First-principles data

DFT-r2SCAN gives Bi<sub>15</sub>Zr<sub>16</sub>AsO<sub>56</sub> in R-3m a volume per atom of 14.3 Å³/atom.
DFT-r2SCAN gives Pd<sub>23</sub>HgSb<sub>12</sub>Te<sub>12</sub> in R3 a formation energy of -0.37 eV atom⁻¹.
DFT-r2SCAN predicts that Ho<sub>5</sub>AsS<sub>4</sub> in Immm has a modulus of rigidity of 55 GPa and a tensile modulus of 139 GPa.
HSE06+D3 gives SbAsS<sub>3</sub> in Pnma a calculated bandgap of 1.67 eV. Experimentally, SbAsS3 (amorphous) has an optical gap of 1.93 eV (film, 298 K, indirect allowed Tauc fit, as-prepared, optical transmission).
DFT-r2SCAN gives FeCo3Ge in R-3m a modulus of rigidity of 97 GPa and a tensile modulus of 252 GPa.
DFT-r2SCAN predicts that interstitial Cl in Ba2Ru7O18 in P-1 has a single-atom chlorine binding energy in the host of -3.43 eV, a volume change on inserting one Cl atom of 19.6 Å3 and a change in total cell magnetisation on addition of one chlorine atom of 0.98 μ_B.
r²SCANh gives CaMg<sub>15</sub>Sn<sub>16</sub>O<sub>48</sub> in R3 a magnetic moment per atom of 0.00 μ_B/atom.
r²SCAN+rVV10 gives InGaAsP in Pmm2 a calculated bandgap of 0.77 eV.